First-principles data

Compound; Symmetry; System; Method; WF [eV]
Sc2Fe3Si; P63/mmc, no. 194; (11-20) facet; r²SCAN; 3.8
SrAu2Al2; I4/mmm; (112) surface; r²SCAN; 3.6